DFT results

PBEsol+SOC gives intermetallic CoPd5 in R32, no. 155 (-1% (0001) biaxial strain) a DOS within ~0.2 eV of E_F of 1.356 states/eV per atom, a max. atomic spin moment m_s of 2.148 μB and a maximum absolute local orbital moment of 0.117 μB.